Calculated properties

DFT-PBEsol predicts that rocksalt barium oxide (Fm-3m) has an ionisation energy of a hydrogen-like donor of 1.0 meV, an effective Bohr radius of a hydrogenic donor of 63.9 Å, a shallow-acceptor binding energy (hydrogenic effective-mass model) of 4.7 meV, an effective Bohr radius of a hydrogenic acceptor of 12.2 Å and a static dielectric constant for point-charge screening of 111.6. DFT (r2SCAN) gives wurtzite ZnS (P63mc) an ionisation energy of a hydrogen-like donor of 41.6 meV, an effective Bohr radius of a hydrogenic donor of 20.5 Å and a static dielectric constant for point-charge screening of 8.4.